* fluorinated alpha-Al2O3(0001), 15.3 F/nm², reaction Al(HCOO)* + 2 F* → Al vacancy + AlF2(HCOO)(g) at a top Al atom (originally bonded to 3 O and 3 F), 1.37 nm² slab cell: RPBE//r2SCAN+rVV10 (remark: not checked against measurements) desorption energy of the etch product 1.33 eV
* rhombohedral (R3m) InGaZnO4 in which 4% of the Ga is replaced by Hf ([Hf] = 4.9×10²⁰ cm⁻³), periodically doped crystal, Ga and Zn segregated by layer, neutral dopants, cell held at the pristine r2SCAN size and shape, no spin-orbit interaction: TASK on r2SCAN geometries (remark: not checked against measurements) Fermi level above the conduction band edge (undoped host with as many electrons in jellium) 0.718 eV
* HfZrO4 (HZO) [Pc], H interstitial (H_i), polar orthorhombic phase, Hf and Zr in alternate (001) planes, charge +1, C1 symmetry, atom: the defect's H, with 1 O, 1 Zr and 1 Hf as neighbours: r²SCAN on-site force constant (stiffest axis, with all other atoms held) 44.5 eV/Å², on-site force constant (middle axis, with all other atoms held) 3.28 eV/Å², on-site force constant (softest axis, with all other atoms held) 2.31 eV/Å², harmonic zero-point energy with H less that with D 92 meV
* MoSSe on MoSe2 (bilayer, AbA BcB, S-Mo-Se bottom to top), anion positions in capital letters, lowest plane first, strained to remove the lattice mismatch: optB86b-vdW (remark: not checked against measurements) electrostatic potential step (vacuum above minus below) 559.8 mV, interlayer shear mode of rigid layers 20.0 cm-1, interlayer breathing mode of rigid layers 31.5 cm-1